substitutional Ru at the Al site of the Σ5 (310)[001] symmetric tilt grain boundary in CsCl-type IrAl, segregation site: most compressed Al, boundary area per solute atom = 0.85 nm² by DFT-r2SCAN (remark: not checked against measurements) -> segregation energy from a substitutional site in bulk IrAl (negative if bound) -0.04 eV